Computed values

Q: What does r2SCAN on HSE06 geometries give for the (V_O + La_Zr) complex in monoclinic zirconium(IV) oxide [P2_1/c] (charge 0, spin 1/2, on the O site with 3 Zr at a mean 2.09 Å, about C1 symmetry, nucleus: O with 4 Zr at 2.15 to 2.33 Å, 2.15 Å from the atom with the most spin) (remark: in a test radical the isotropic part was over 25% off the all-electron value)?
A: The isotropic ¹⁷O hyperfine coupling a is -12.8 MHz and the axial ¹⁷O hyperfine coupling b (A∥ = a + 2b) is -4.84 MHz.

Task: estimate the PBEsol result for the band of the rock of CH3 bonded to Al (the lower in wavenumber of 2 such; one mode per cell) at the reacting site after the step AlMe2* → AlMe* + Me* (earlier: AlMe3 monomer dissociates at its bond to Me) on bare amorphous InGaZnO4 (1.2 nm² cell) (remark: not checked against measurements; one small patch, and a learned potential made the glass; the product may have lower forms).
Answer: infrared intensity (per cell, field normal to the surface) 7.4 km/mol

Q: What does HISS give for the (O_N + B_Si) complex in beta-trisilicon tetranitride [P6_3/m] (on the N site with 3 Si neighbours at a mean 1.74 Å, net spin 1 μB at charge -1 and 0 μB at charge -2, in a metastable form at charge -1) (remark: one charge is never the lowest (negative U); the pair isn't bound at some charges)?
A: The mass-weighted displacement ΔQ between the charge states (-1/-2) is 2.10 amu^½ Å and the largest displacement of an atom between the charge states (-1/-2) is 0.21 Å.

Q: What does B3LYP-D4/C-PCM give for TS1 for Si-O hydrolysis of Si(OH)2F-OSiH3 (SiO2 cluster model) in water (6 further explicit waters, in pure water, associative path; at this point: Si-O forms)?
A: The Si-O distance (bond to the leaving group) is 1.629 Å, the magnitude of the imaginary frequency is 126 cm-1, the Si-O distance (forming bond) is 2.220 Å and the angle between the forming bond and the bond to the leaving group is 83 degrees.

Task: estimate the LC-ωPBE-D3(BJ)/SMD//B3LYP-D4 result for the Ga-O bond-breaking step in the aqueous H3PO4 etching of In, Ga, Zn or Sn oxide (e.g. IGZO or ITO, modeled by the Ga(OH)2(H2O)-OIn(OH)2(H2O) cluster) (3 further explicit waters, etchant at 1 mol/L, a path on which the metal first binds the new group) (remark: this method missed its lab check; the change with temperature is unreliable; the metal has fewer neighbors than in many solids, so may react far more easily than its film; the metal may hold too few waters; ωB97M-V's barriers on metals are below measured ones; forms with a further bridge, which can be much lower, were left out).
Answer: log10 of the Eyring rate per bond in s⁻¹ (80 °C, 1 mol/L of etchant) 6.1 and log10 of the Eyring rate per bond in s⁻¹ (160 °C, 1 mol/L of etchant) 7.5

Q: What does rev-vdW-DF2 give for Ir(cyclo[CH2CHCHCHCHCH])(EtCp) adsorbed on Ir(100) (remark: an adsorbate's ring lies on the surface, and has nearly left its metal)?
A: The net Bader charge on the adsorbate is -0.18 e, the work function change on adsorption (one adsorbate per 1.86 nm²) is -1.21 eV and the highest harmonic wavenumber of the adsorbate is 3045 cm-1.

Q: What does rev-vdW-DF2 give for Cu at the coincidence interface of Rh(111) with two sheets of graphene (one solute atom per 0.81 nm², matched at 13:16 surface cells, rotated by 13.9°, graphene strained by -1.6% and -1.6%) (remark: the same calculation in r2SCAN missed its lab check; an idealized interface, with no sites tried inside the graphene)?
A: The Rice-Wang change in the work of separation per solute atom (negative if embrittling) (solute on the graphene fracture surface) is 3.22 eV.

Task: estimate the r2SCAN+rVV10 result for one Ar atom on free-standing monolayer h-BN with a triangular 16-atom hole (ten B and six N) whose 12 rim atoms are replaced by O (the relaxed defect's two sides differ, and one is called the upper) (remark: r2SCAN+rVV10 missed its lab check on the few such cases measured).
Answer: adsorption energy (in its physisorption well on the upper side, negative if bound) -0.088 eV

Q: What does BEEF-vdW on rev-vdW-DF2 geometries give for an ordered monolayer of the thiol C4H10S (R-SH → RS* + ½ H2, R = butyl) on bare Cu(110) (5.58 molecules per nm², 1 per cell) (remark: not checked against measurements; without the metal adatoms that real thiolates bind; a thicker slab binds a little more weakly)?
A: The reaction energy per molecule (from the uncoated surface and the gas, negative if favourable) is -1.32 eV.

Task: estimate the PBEsol result for rock-salt MgO with 1 B for Mg and 1 Li for Mg in 16 formula units (lowest arrangement found, stress-free, space group Cm, pseudocubic axes a ≤ b ≤ c) (remark: not checked against measurements; includes local shifts around the defects).
Answer: mean polar displacement of Mg along a 0.021 Å, mean polar displacement of Mg along b 0.021 Å, mean polar displacement of Mg along c 0.042 Å and ionic polarization from formal charges 24.8 μC/cm²

Task: estimate the HSE06 (partly with r2SCAN force constants) + T-matrix and Boltzmann transport result for As_O in monoclinic hafnium(IV) oxide [P2_1/c] (threefold O site, charge +5, As relaxed off the site, like an interstitial beside a vacancy, no free-carrier scattering, 1e20 defects/cm³) (remark: the same calculation in r2SCAN missed its lab check on dopants that give free carriers; the host's anharmonic force constants fit less well than usual).
Answer: mean phonon-defect scattering rate from the mass change alone (1.5 THz) 0.17 ns⁻¹, mean phonon-defect scattering rate from the mass change alone (2 THz) 0.68 ns⁻¹, mean phonon-defect scattering rate from the mass change alone (3 THz) 18 ns⁻¹, mean phonon-defect scattering rate from the mass change alone (4 THz) 14 ns⁻¹, mean phonon-defect scattering rate from the mass change alone (6 THz) 26 ns⁻¹ and mean phonon-defect scattering rate from the mass change alone (8 THz) 40 ns⁻¹

Q: What does rev-vdW-DF2 give for the band of the symmetric C-H stretch of CH2 bonded to C and N (one mode per cell) at the reacting site after the step (O)2Hf(NEtMe)2* + H2O → (O)2Hf(NEtMe)(OH)* + HNEtMe (earlier: Hf(NEtMe)4 binds at O-H and loses NEtMe as HNEtMe, then the grafted group loses NEtMe as HNEtMe to another O-H) on amorphous SiO2 slab bearing 4.1 OH per square nanometer of surface (1.5 nm² cell) (remark: such values missed their lab check in r2SCAN+rVV10; one small patch, and a learned potential made the glass; the product may have lower forms)?
A: The harmonic wavenumber is 2895 cm-1.

Q: What does DD-PBE0 on HSE06 geometries give for Cl on C's site next to vanadium (V, which isn't a vacancy) on Si's site in 4H-SiC [P63mc] (4H polytype, charge +1, spin 3/2, on the quasi-cubic site of C and the quasi-cubic site of Si, about Cs symmetry, nucleus: V with 4 C at 1.98 to 2.43 Å and 1 Cl at 2.35 Å, part of the defect and with the most spin) (remark: not checked against measurements)?
A: The quadrupole coupling eQVzz/h of ⁵¹V is -4.39 MHz.

Task: estimate the r2SCAN result for arsenic vacancy (V_As) in the vicinity of the HfO2/GaAs(110) interface (7.1 Å into the GaAs from interface 1, the upper (110) face of GaAs against HfO2, at a site bonded to 4 Ga) (remark: one site in one model; the same calculation in HSE06 missed its lab check).
Answer: transition level above valence band of GaAs (+1/-1) 0.42 eV

Q: What does RPBE//r2SCAN+rVV10 give for the reaction B(C2H5)3(g) + H* → B(C2H5)2* + C2H6(g) (exchange with a surface group; the molecule's C atom bonds to the surface group's H atom, and the rest of the molecule stays on the surface) at a surface Al atom on AlN (0001) surface, H-covered (H on three top atoms in four, 1.00 nm² cell) (remark: not checked against measurements)?
A: The activation barrier (from the adsorbed state) is 1.43 eV, the transition-state energy (relative to the separated reactants) is 1.85 eV, the reverse barrier (from the adsorbed products) is 1.50 eV and the overall barrier (largest rise from any state to a later one, desorption included) is 1.85 eV.

Task: estimate the r2SCAN + one-dimensional multiphonon theory with HSE06 coupling result for Ga on Si's site next to interstitial H in zinc-blende SiGe [F-43m] (an ordered alloy, net spin 1 μB at charge -1 and 0 μB at charge -2, in a metastable form at charge -1) (remark: one charge is never the lowest (negative U); the pair isn't bound at some charges; depends on the cell's size; other routes probably dominate; such values missed their lab check badly, and real capture can be far faster).
Answer: direct multiphonon capture cross-section at 300 K (electron capture at charge -1) 1.5e-20 cm²

Q: What does HSE06 give for interstitial H near the Si(111)/SiO2 interface (0.8 Å into the Si from interface 1, bonded to 2 Si at charge +1, bonded to 1 Si at charge -1) (remark: one site in one model; its depth differs with its charge; this method missed its lab check; includes rebonding)?
A: The mass-weighted displacement ΔQ between the charge states (+1/-1) is 5.6 amu^½ Å.

Q: What does HSE06 on r2SCAN geometries give for an O atom (bonded to 2 Ga and 2 Zn; 2.97 Å from the defect) at interstitial H (charge -1; as a hydroxyl; nearest metals Zn at 2.4 Å, Zn at 2.5 Å, Ga at 2.6 Å, Ga at 2.7 Å and Zn at 2.7 Å) in amorphous Ga-Zn oxide (Ga:Zn = 1:1) (remark: such values missed their lab check; a learned potential made the glass; metals trap two of the electrons; includes a lasting rearrangement of the glass)?
A: The quadrupole coupling C_Q of ¹⁷O is 2.73 MHz.

Q: What does HSE06 give for Nb_Be in bromellite (beryllium monoxide)?
A: The distance from the Nb atom to its nearest neighbour, O (charge 0) is 2.03 Å, the displacement of the Nb atom from the lattice site (charge 0) is 0.25 Å, the distance from the Nb atom to its nearest neighbour, O (charge -1) is 2.03 Å, the displacement of the Nb atom from the lattice site (charge -1) is 0.46 Å, the distance from the Nb atom to its nearest neighbour, O (charge -2) is 2.01 Å and the displacement of the Nb atom from the lattice site (charge -2) is 0.61 Å.

Q: What does HISS give for Ga_Sn in rutile tin(IV) oxide [P4_2/mnm] (net spin 1 μB at charge 0 and 0 μB at charge -1) (remark: such barriers missed their lab check, and real ones can be far lower)?
A: The classical capture barrier from the configuration-coordinate curves (electron capture at charge 0) is 0.28 eV, the Marcus capture barrier (electron capture at charge 0) is 0.28 eV, the classical capture barrier from the configuration-coordinate curves (hole capture at charge -1) is 0.00 eV and the Marcus capture barrier (hole capture at charge -1) is 0.00 eV.

Task: estimate the harmonic transition-state theory on rev-vdW-DF2 result for the reaction Ni(CH2CHCH2)2* → Ni(CH2CHCH2)(CH2CHCH)* + H* on Al/Ni-terminated NiAl(110) precovered with 2.1 CH3CH(CH2)CH3 per nm² (0.94 nm² cell) (remark: this method missed its lab check on clean surfaces' barriers; may be too fast, as any rise to the separated fragments isn't counted).
Answer: log10 of the forward rate constant in s⁻¹ (200 °C) 9.9, log10 of the forward rate constant in s⁻¹ (300 °C) 10.5, log10 of the forward rate constant in s⁻¹ (400 °C) 11.0 and log10 of the reaction probability per collision from the gas (300 °C, if the layer doesn't block it) -0.4

Task: estimate the r2SCAN result for the (V_Ta + Co_Ta) complex in WC-type tantalum(III) nitride (in the lowest form on its migration path) (remark: not checked against measurements).
Answer: local moment on the solute 2.0 μB and change in the total moment from the defect 2.8 μB

Task: estimate the HSE06 ΔSCF on r2SCAN+rVV10 geometries result for an O atom (bonded to H and C, and to La of the surface; accepting 2 H bonds from O, donating an H bond to O) of intact adsorbed iPrOH on (0001) face of hexagonal-phase La2O3 after hydroxylation, with OH at an areal density of 10.0 nm⁻² (coverage 0.83 per nm²) (remark: not checked against measurements; one of several forms of this termination; the surface is metastable, as it has a lower form; a little less sure, as it converged slowly).
Answer: core-level O 1s binding-energy shift (relative to O bonded to H and C in gaseous iPrOH) -2.68 eV

Task: estimate the result of a mean-field microkinetic model on r2SCAN+rVV10//rev-vdW-DF2 (worse than guessing on published processes) for plasma-free ALD of Rh metal on Rh(211) with [RhCl(PF3)2]2 and HCOOH (doses: 10 Pa for 2 s then 100 Pa for 10 s, with 5 s purges) (remark: this model missed its lab check; every site acts as a step edge in the model; the slab's lower magnetic state isn't used).
Answer: highest temperature of the ALD window (scanned from 50 to 400 °C) 325 °C